[r2SCANh] SnBe7Cd16O24 (space group Pm): density = 6.53 g/cm³, energy above competing phases = 124 meV/atom